Simulation summary

formula  system  functional  remark  result
the reaction HCOOH* → CHOH* + O* on Ir(211) precovered with 1.6 (Cp) per nm²  1.82 nm² cell  RPBE//rev-vdW-DF2  -  intrinsic activation energy of the surface step, from the adsorbed reactant 0.66 eV; activation barrier for the back reaction starting from separately adsorbed products 1.24 eV
reaction Ru(EtCp)2* → Ru(cyclo[C(CHCH3)CHCHCHCH])(EtCp)* + H* on Al-terminated RuAl(100) precovered with 1.9 CH3CH(CH2)CH3 per nm²  in-plane cell area 1.61 nm²  RPBE//rev-vdW-DF2  the reactant is unbound in this method, so this means little  intrinsic activation energy of the surface step, from the adsorbed reactant 1.50 eV